Computed values

With B3LYP-D4/C-PCM, we obtain for the fourth transition state in the aqueous cleavage of the Si-N bond of Si(OSiH3)2(NH2)-NHSiH3 (a cluster model of silicon oxynitride) by water (helped by NH3) (3 further explicit waters, etchant at 1 mol/L, associative path; at this point: H transfer) a Si–N_LG distance (LG: leaving group) of 1.900 Å and an abs(ν_imag) of 1116 cm-1. With r2SCAN on r2SCAN+rVV10 geometries, we obtain for a freestanding (100)-oriented HfO₂ thin film 6 cation layers thick, cut from the ferroelectric orthorhombic Pca2_1 phase (polar c direction, nothing adsorbed, each 51 Å² 1×2 cell with 1 O vacancy and 2 Lu in place of Hf, Lu in the second cation plane from the top) (remark: the same calculation in r2SCAN+rVV10 missed its lab check; the doped film is only metastable with the dopants in the middle; includes a rearrangement of a face with the dopants in the middle) a Lu dopant segregation energy referenced to the mid-film position, negative for favorable segregation of -0.146 eV per Lu. With r²SCAN, we obtain for Mo replacing W at the (103)[010] STGB in C11b WSi₂ (energetically preferred site, 1.00 nm² of boundary area per solute atom) a shortest Mo-Si distance from the solute of 2.60 Å, a shortest Mo-W distance from the solute of 3.19 Å, an atoms-in-molecules (AIM) charge of the Mo solute atom of 0.19 e and a volume of the Voronoi polyhedron around the Mo solute of 13.4 Å³. Calculations on an O atom (bonded to 3 Ga; 3.73 Å from the defect) at an O vacancy holding two H (charge +2; as one H on metal and a hydroxyl; the missing O was bonded to 2 Ga and 1 Zn; nearest metals Zn at 1.7 Å, Ga at 1.8 Å, Ga at 3.1 Å, Ga at 3.3 Å and Ga at 3.3 Å) in amorphous Ga-Zn oxide (Ga:Zn = 2:1) with r²SCAN (remark: such values missed their lab check; a learned potential made the glass; includes a lasting rearrangement of the glass) yield a C_Q (e²qQ/h) of ¹⁷O of 4.25 MHz and a quadrupole asymmetry parameter η of 0.25. Calculations on a Si vacancy with added H near the interface of HfO2/SiO2 on Si0.75Ge0.25(001) strained to Si (3.1 Å below interface 1 on the Si₀.₇₅Ge₀.₂₅ side, top SiO₂/Si₀.₇₅Ge₀.₂₅(001) interface) with r²SCAN (remark: one site in one model; the defect moves or rebonds away from this site; not checked against measurements) yield a binding energy (positive if bound) relative to interstitial H 6.6 Å into the Si₀.₇₅Ge₀.₂₅, Fermi level at mid-gap of Si₀.₇₅Ge₀.₂₅ of 2.23 eV and a dissociation energy to interstitial H 6.6 Å inside the Si₀.₇₅Ge₀.₂₅, Fermi level at the bottom of the Si₀.₇₅Ge₀.₂₅ conduction band of 1.68 eV. With harmonic transition-state theory on optB88-vdW//rev-vdW-DF2, we obtain for the reaction NH₃(a) + I(a) → NH₂(a) + HI(a) on Sc/Si-terminated (010) ScSi (axis setting c < a < b) (remark: the same calculation in rev-vdW-DF2 missed its lab check on barriers; a lower path, on which other bonds change too, may exist) a log10 of the forward rate constant in s⁻¹ at 200 °C, per site at unit coverages of -8.9, a log10 of the forward rate constant in s⁻¹ at 300 °C, per site at unit coverages of -5.1, a log10 of the forward rate constant in s⁻¹ at 400 °C, per site at unit coverages of -2.4 and a log10 of the reverse rate constant in s⁻¹ at 300 °C, per site at unit coverages of 9.2. Calculations on the reaction PH2* + H* → PH* + H2(g) (elimination from an adsorbed fragment; the group's H leaves with the other site's H) at two bonded surface atoms (Ge-PH2 and Ge-H) on Ge(110) with H termination away from the reaction site (lateral cell area of 1.36 nm²) with HSE06-D3(BJ)//r2SCAN+rVV10 (remark: not checked against measurements; the path's product lies well above the lowest) yield a reaction energy to the separated products of 2.11 eV, a reaction energy with products still adsorbed of 2.04 eV and an E_des (product) of 0.07 eV. Calculations on Ca migration by the vacancy mechanism in Ti2N (P42/mnm) (on Ti's site, paired with a vacancy of Ti, rich limits set by the pure elements or spontaneous vacancies, ignoring other compounds) with optB86b-vdW on r2SCAN geometries (remark: the same calculation in r2SCAN missed its lab check; diffusion in real samples may be far faster) yield a Q with thermal equilibrium vacancies (Ti-rich limit) of 5.89 eV and a Q with thermal equilibrium vacancies (N-rich limit) of 3.72 eV. With r²SCAN, we obtain for an O atom (bonded to 3 In and 1 Zn; 2.62 Å from the defect) at interstitial H (charge -1; as a hydroxyl; nearest metals Zn at 2.5 Å, In at 2.5 Å, Zn at 2.5 Å, Zn at 2.6 Å and In at 2.7 Å) in amorphous In-Ga-Zn oxide (In:Ga:Zn = 2:1:3) (remark: such values missed their lab check; a learned potential made the glass; it may ionize in a larger cell; metals trap two of the electrons, and in HSE06 such forms are almost never as stable as charge +1) a C_Q (e²qQ/h) of ¹⁷O of 1.82 MHz and a quadrupole asymmetry parameter η of 0.67. With r2SCAN+rVV10, we obtain for perovskite-phase CaTiO₃ with Ba occupying 4 of the Ca sites and Zr occupying 4 of the Ti sites in 8 formula units (one SQS supercell, lattice and ions fully relaxed) (remark: not checked against measurements; the perovskite cell's tilts and polarity may come from its cation order) an energy with respect to 0.5 CaTiO₃ + 0.5 BaZrO₃ in their perovskite phases of 290.8 meV per formula unit. Calculations on the pre-reaction complex of the gas-phase protolysis RuF₅ + HCOOH → Ru(HCOO)F₄ + HF (S = 3/2) with PBE0-D3(BJ)//ωB97X-D3(BJ) (remark: not checked against measurements) yield an enthalpy relative to the separated reactants at 298 K of -165.7 kJ/mol. With PBEsol + Kubo-Greenwood, we obtain for Ru₄₈Al₁₂N₄₀ in the amorphous state (melt-quenched, frozen ions) (remark: the same calculation in r2SCAN missed its lab check on glasses; some light atoms bonded to each other; not fully relaxed; a learned potential made the glass) a residual electrical resistivity of 222 μΩ cm.